DFT results

| formula | case | theory | remark | largest force drawing NH3 back toward the surface [eV/Å] | outward z-displacement of NH3 at the point of maximum force [Å] | NH3 exit angle relative to the normal as it clears the surface [degrees] | E∥ of NH3 as it clears the surface [eV] | internal kinetic energy E_kin,int of NH3 on clearing the surface [eV] | slab kinetic energy as NH3 clears the surface [eV] |
|---|---|---|---|---|---|---|---|---|---|
| initially bare TiN(100), then modified (added H: 11.2 per nm²) | recoil ejection of NH3 from the surface, kick along the outward normal to the group NH3 as a whole, which has 1 N-Ti bond to the surface and whose N lies 0.49 Å below the highest atom, 0.71 nm² cell at 0 K, one trajectory after a recoil of 1.129 eV | r2SCAN molecular dynamics | may be off, as the trajectory didn't conserve energy well | 0.89 | 0.45 | 14 | 0.01 | 0.00 | 0.03 |